We ran DFT-r2SCAN on the (0001) Cs4Pt3S5 surface (R-3c) and found that its specific surface energy is 0.12 J m⁻².
When OsGe (Pnma) is calculated with DFT-r2SCAN, the ΔHf is 0.12 eV per atom.